Computed values

tin platinum selenide (SnPtSe4) (space group C2/m, monoclinic) | PBE+D3(BJ) | mean atomic volume 22.9 A^3/atom
zirconium tantalum carbide (ZrTaC2) (space group P4/mmm, tetragonal) | PBEsol | Debye temperature from elastic constants 643.3 K